CsCl-type LuCd: theory against experiment

Lattice constant a: calculated: DFT (r2SCAN) 3.644 Å; DFT (PBEsol) 3.612 Å | experiment: 3.64 Å (CsCl type, 298 K)